Calculated properties

r2SCAN+rVV10 gives Al-doped layered hexagonal Zn0.67Mg0.33O with charge-compensating cation vacancies (Al on 8.33%, vacancies on 4.17% of cation sites), layers held flat (stress-free, one quasi-random Zn26Mg16Al4O48 cell) an average Bader charge of Zn of 1.30 e, an average Bader charge of Mg of 1.74 e, an average Bader charge of Al of 2.58 e and an average Bader charge of O of -1.50 e.

LAK on r2SCAN geometries predicts that a Ga atom (bonded to 4 O; 2.63 Å from the defect) at interstitial H (charge +1; as a hydroxyl; nearest metals Ga at 2.4 Å, Ga at 2.5 Å, Ga at 2.5 Å, Ga at 2.6 Å and Ga at 3.0 Å) in amorphous Ga2O3 (remark: such values missed their lab check; a learned potential made the glass) has a ⁷¹Ga quadrupolar coupling constant C_Q of -12.2 MHz.

r2SCAN ΔSCF on HSE06 geometries gives a Hf atom (bonded to 6 O at 2.01 to 2.23 Å; 2.3 Å from the defect's centre; 0.4 Å into the amorphous HfO2 from the interface) at an O vacancy (charge 0; 0.9 Å into the amorphous InGaZnO4 from the interface) in a stack of HfO2 on InGaZnO4 (both amorphous) (remark: atoms' shifts narrowly missed their lab check; one small model of the interface; the frozen core made Hf's shifts 21% too large in test molecules) a ΔBE (Hf 4f, same atom, with defect minus without) of -0.21 eV.

PBEsol gives the band of the antisymmetric C-H stretch of CH2 bonded to C and Mo (mixed with the antisymmetric C-H stretch of CH3 bonded to C; one mode per cell) at the reacting site after the step O-MoCl4* + AlEt3 → O-MoEtCl3* + AlEt2Cl (earlier: MoCl5 binds at O-H and loses Cl as HCl) on SiO2(101) (α-cristobalite, 4.9 single silanols/nm²) (1.6 nm² cell) (remark: another conformer than in r2SCAN+rVV10; the product may have lower forms) an average length of the stretching bonds of 1.104 Å.

PBEsol on r2SCAN geometries gives Sb substituting for Ni in amorphous Ni55W45 (mean over sites) (remark: the same calculation in r2SCAN missed its lab check; a learned potential made the glass; only 2 sites gave a value; sites were chosen for an easy hop of the host's atom) a vacancy-hop activation energy relative to Ni self-diffusion (migration barrier difference minus binding energy) of -0.62 eV.

rev-vdW-DF2 predicts that HCOOH* dissociation to CHOH* and O* on the PhEt-covered Ru(10-15) surface (1.8 PhEt/nm²) (1.69 nm² cell, PhEt: ethylbenzene) (remark: this method missed its lab check on clean surfaces' barriers) has a reverse barrier referenced to the products adsorbed separately of 1.47 eV.

r2SCAN with a full core hole gives an O atom (neighbours Ga at 1.86 Å (which has 4 O), In at 2.10 Å (5 O), In at 2.14 Å (6 O)) in amorphous In-Ga oxide (In:Ga = 2:1) (defect-free, quenched sample 8, 1 eV broadening, energy scale calibrated to ZnO's measured peak) (remark: such values missed their lab check; a learned potential made the glass) an O K-edge absorption onset at a cross section of 0.25 Mb of 531.96 eV, a centre of gravity of the oxygen K-edge X-ray absorption spectrum over 528–548 eV of 538.34 eV, a 1st peak energy in O K-XANES (of 3 peaks) of 534.1 eV, an O K-edge absorption peak energy (2nd of 3 peaks) of 538.4 eV and a hν at O K-edge XAS peak 3 of 3 of 546.3 eV.

rev-vdW-DF2 gives an ordered monolayer of the amine C12H27N (R-NH2 → RNH2*, R = dodecyl) on bare rutile SnO2(110) (4.66 molecules per nm², 2 per cell) (remark: not checked against measurements; sensitive to the slab's thickness; not every molecule is bonded to the surface) a ΔE_rxn per molecule (vs uncoated surface + gas, negative if favourable) of -2.21 eV and a monolayer formation energy per unit area from the uncoated surface and the gas (negative if favourable) of -10.3 eV/nm².

r2SCAN-D4/SMD//B3LYP-D4 gives HF attack on a SiF3-OSiH3 cluster representing SiO2 with Si–O bond rupture in aqueous medium (2 further explicit waters, etchant at 1 mol/L, associative path) (remark: this method missed its lab check) a Gibbs energy ΔG of the post-reactive complex relative to the reactants at infinite separation (25 °C) of 9.4 kJ mol⁻¹.

DD-r2SCAN gives substitutional Tc on the Si site (Tc_Si) in zinc-blende Si0.5Ge0.5 (an ordered alloy, in its lowest form at each charge) (remark: not checked against measurements) an acceptor level (0/−) above Ev of 0.40 eV, a rate of change with pressure of ET − EV for the (0/-1) level of -5 meV/GPa and a pressure coefficient of EC − ε(0/-1) of -11 meV/GPa.

r2SCAN predicts that Zn-doped 3C-SiC (F-43m, 7.6×10²⁰ cm⁻³, 1.56% of C sites substituted) (periodic array of neutral dopants, at the undoped r2SCAN lattice, no spin-orbit coupling) (remark: not checked against measurements) has a doping-induced valence band edge shift (aligned at the host cores) of -0.099 eV, a valence-band-edge spectral weight after doping of 86 %, a Zn character at the top of the valence band of 0.5 %, a difference in valence band edge energy between spin channels (minority minus majority) of 0.017 eV, a shift of the conduction band minimum on doping, referenced to the host atomic cores of 0.042 eV and a Bloch spectral weight of the CB edge of 97 %.

RPBE gives Pd diffusion in bulk Cu (remark: the same calculation in r2SCAN missed its lab check) a relative stability of substitutional Pd (energy above the lowest-energy Pd state there) of 0.00 eV and an energy of the Pd_Cu–V_Cu pair relative to the most stable Pd state there of 0.98 eV.

(RPA+rSE)@PBEsol//r2SCAN+rVV10 predicts that the reaction OH(surface) + HBr(g) → Br(surface) + H2O(g) on hydroxylated m-ZrO2(001) [7.5 bridging OH nm⁻², 3.7 OH nm⁻² → Br] (1.07 nm² cell) (remark: not checked against measurements; rSE may overbind here) has a mean ΔE_rxn from zero up to this coverage of 0.05 eV.

HSE06 predicts that the C–Cl complex (C_Si–Cl_C) in 4H-SiC (4H polytype, charge 0, spin 1/2, on the hexagonal site of C and the quasi-cubic site of Si, about Cs symmetry, nucleus: Si with 4 C at 1.88 to 1.89 Å, 2.65 Å from the atom with the most spin) (remark: the isotropic part lacks core polarization) has a ²⁹Si isotropic hf coupling (Axx + Ayy + Azz)/3 of -23.4 MHz and an anisotropic HF interaction constant b for ²⁹Si (defined by A∥ = a + 2b) of -1.14 MHz.

r2SCAN+rVV10 gives a gain peak (mostly the rock of CH3 bonded to N; the 4th highest in wavenumber of 4 such) in the infrared difference spectrum (after less before, reacting groups only, field normal to the surface, 20 cm-1 line width) of the step SiMe2(NMe2)2 → SiMe2(NMe2)* + NMe2* on adsorbate-free (0001) surface of the α polymorph of Al2O3 (1.4 nm² cell) (remark: such values missed their lab check in r2SCAN+rVV10; other bonds also changed, which the equation doesn't show; the product may have lower forms) a band position (harmonic approximation) of 1155 1/cm.

r2SCAN+rVV10 on r2SCAN geometries gives the recoil ejection of O from the surface of rearranged form of fluorinated wurtzite ZnO(10-10), with F (kick 50° from the outward normal at a random open azimuth to the O atom, which has 3 O-Zn bonds to the surface and lies 1.73 Å below the highest atom, 1.34 nm² cell at 0 K) (remark: not checked against measurements) an E_removal (neutral O to infinite separation, unrelaxed) of 6.77 eV.

PBEsol on rescaled r2SCAN geometries predicts that an unsupported (11-20) film with a thickness of 0.42 nm, made of Pd2Al3 (P-3m1) (2 atomic layers, 300 K, current along [0001]) (remark: not checked against measurements) has a G_ball/W of 5.79 G₀/nm, a conductance per unit cross-section in the ballistic limit of 1.07 ×10¹⁵ S/m², a (G_bal/A)/(G_bal/A)_bulk of 2.31 and a conductivity ratio σ/σ_bulk assuming equal, constant relaxation times of 1.54.

B3LYP-D4/C-PCM gives the first transition state in the aqueous cleavage of the Si-N bond of Si(NHSiH3)(NH2)2-NH2 (a cluster model of silicon nitride) by F⁻ with NH4⁺ (3 further explicit waters, etchant at 1 mol/L, its parts already together, associative path; at this point: Si-F forms) a distance between the central Si and the leaving N of 1.864 Å, an imaginary-mode frequency νi (magnitude) of 116 1/cm, a silicon–fluorine separation along the forming bond of 2.322 Å and an angle between the incoming and leaving groups at the reaction center of 75 degrees.

r2SCAN + Kubo-Greenwood on PBEsol geometries gives randomly distributed Ar_Rh substitutional defects in Rh (Fm-3m) (2.9 per 100 lattice sites, atoms at rest, averaged over directions) a ρ_res of 11.5 μΩ·cm and a residual resistivity per unit defect concentration of 4.0 μΩ cm per % of sites.

rev-vdW-DF2 on r2SCAN+rVV10 geometries predicts that the reaction Sn-O + H2O → Sn-OH + H-O of one molecule with one Sn-O bond in non-crystalline ZnSnO3 (lowest found in a search over such bonds) (remark: the same calculation in r2SCAN+rVV10 missed its lab check on reaction energies; a learned potential made the glass; the search is unsure in glasses with a metal; the attacked bond doesn't fully break) has an energy of the product minus that of the free molecule plus the empty glass of -0.21 eV.

ωB97M-V/SMD//B3LYP-D4 predicts that Ga-N bond oxidation in an aqueous medium with H2O2 as the oxidizing agent (GaN represented by a Ga(OH)2(H2O)-NH2 cluster) (3 further explicit waters, etchant at 1 mol/L, multistep oxidation) (remark: this method missed its lab check; includes the metal's uptake of water; the metal may hold too few waters) has an electronic energy of the first transition state (Ga–O bond formation with 2 hydrogen transfers) with respect to the isolated reactants of 4.6 kJ mol⁻¹.

r2SCAN+rVV10 predicts that ZrO2 in the polar orthorhombic phase (space group Pca2_1, No. 29) with uncompensated V_O on 3.12% of O sites ((111) film at 0% biaxial strain, Zr32O62 cell, uniform polarization reversal with oxygen crossing the cation planes, through Pbcm) (remark: this method missed its lab check; real films switch at far lower fields) has a forward-switching intrinsic Ec, from the steepest gradient of the energy–polarization path of 12.8 MV/cm and an intrinsic coercive field from max. dE/dP along the path, backward switching of 12.7 MV/cm.

ωB97X-D3(BJ) gives gaseous In(NH2)(NHtBu)2⁺ (doublet, cation of: amidobis(tert-butylamido)indium) an energy of zero-point vibrations of 8.195 eV.

r2SCAN+rVV10 gives a surface O atom (bonded to 2 Ti, and to Si of the adsorbate; 0.2 Å above the adsorbate-free surface's top heavy atom) beside the adsorbed product of the step Si2Cl6 → SiCl3* + SiCl3* (SiCl3 = trichlorosilyl) on bare rutile TiO2(110) (coverage 0.87 per nm²) (remark: the product may have lower forms) a minimum O–Ti bond length of 2.13 Å, a longest O–Ti bond length of 2.14 Å and a surface–adsorbate O–Si bond length of 1.62 Å.

harmonic transition-state theory on RPBE//rev-vdW-DF2 predicts that Ni(CH3CH(CH2)NCHCHNCH(CH3)CH3)* → Ni* + CH3CH(CH2)NCHCHNCH(CH3)CH3* on the Al-terminated NiAl(100) surface has a 200 °C forward rate constant, log10(k/s⁻¹) of 2.7, a 300 °C forward rate constant, log10(k/s⁻¹) of 4.5, a 400 °C forward rate constant, log10(k/s⁻¹) of 5.7 and a log₁₀(k_−1/s⁻¹), reverse step, per site with θ = 1 for each reacting adsorbate, T = 300 °C of 0.9.

rev-vdW-DF2 predicts that the reaction Pt(CH3)2(cod)(g) + 10 HCOOH(g) → Pt(s) + 20 CO(g) + 19 H2(g) (cod: 1,5-cyclooctadiene) (remark: this method missed its lab check, putting depositions too far uphill) has an electronic energy of reaction of 25.44 eV, a ΔrG at 200 °C, pi = 1 bar for every gas of 2.21 eV, a ΔrG at 300 °C, pi = 1 bar for every gas of -1.64 eV and a ΔrG at 400 °C, pi = 1 bar for every gas of -5.52 eV.

HSE06-D3//r2SCAN+rVV10 gives EtOH adsorbed on bare diamond(100), with symmetric dimers (2×1) (coverage 0.99 per nm², reacted: split into C2H5O (on C) and H (on C), 1 O-H bond opened) (remark: the same calculation in r2SCAN+rVV10 missed its lab check; other products may be lower) an adsorption energy with surface reaction, referenced to the gas-phase molecule (exothermic negative) of -3.56 eV.

r2SCAN+rVV10 gives bare buckled-dimer Si(100), p(2×2) cell, following nitrogen adsorption to 1.7 × 10¹⁴ cm⁻² (1.18 nm² cell) (remark: a rebuilt layer, which a real surface needn't reach) an avg. Bader charge of added N (bonded to 3 Si, ≥1 of them > 0.6 Å above it) of -2.31 e and a mean length of the bonds from added N to its Si neighbours (3 bonded, one or more over 0.6 Å higher than the N) of 1.772 Å.

r2SCAN+rVV10//rev-vdW-DF2 gives Al(C2H5)(hfac) adsorbed on Al/Cu-terminated η2-CuAl(001) (axes b < c < a) (hfac: hexafluoroacetylacetonate) (remark: the same calculation in rev-vdW-DF2 missed its lab check) a ΔEf (vs. Al(s), CH4(g), H2O(g), HF(g), H2(g)) of 7.15 eV.

HSE06 ΔSCF on r2SCAN geometries predicts that the Ge–Sc complex (Ge_Al–Sc_Al) in AlN (charge +1, atom: N with 1 Ge at 1.85 Å, 2 Al at 1.89 to 1.91 Å and 1 Sc at 2.08 Å, 1.8 Å from the defect) (remark: such values missed their lab check) has a N 1s core-level shift relative to the perfect crystal of 0.88 eV.

r2SCAN+rVV10 gives the band of the Ga-O stretch of O bonded to Ga and Si (mixed with the Si-O stretch of O bonded to Ga and Si; one mode per cell) at the reacting site before the step O-H* + O-SiH3* → (O)2SiH2* + H2 (earlier: SiH3(NiPr2) binds at O-H and loses NiPr2 as HNiPr2) on amorphous InGaZnO4 surface with 6.9 OH groups per nm² (1.2 nm² cell) (remark: not checked against measurements; one small patch, and a learned potential made the glass) a surface-normal component of the infrared intensity per cell of 3.2 km/mol.

G0W0@ωB97X-D3(BJ)//ωB97X-D3(BJ) predicts that gaseous NbCl4(NEtMe) (name: tetrachloro(ethylmethylamido)niobium) (remark: not checked against measurements) has an electron binding energy of occupied level 13, numbered downward from the highest with degenerate levels taken together of 15.3 eV, an electron binding energy of occupied level 14, numbered downward from the highest with degenerate levels taken together of 16.1 eV, an electron binding energy of occupied level 15, numbered downward from the highest with degenerate levels taken together of 17.0 eV, an electron binding energy of occupied level 16, numbered downward from the highest with degenerate levels taken together of 17.4 eV, an electron binding energy of occupied level 17, numbered downward from the highest with degenerate levels taken together of 20.4 eV and an electron binding energy of occupied level 18, numbered downward from the highest with degenerate levels taken together of 22.8 eV.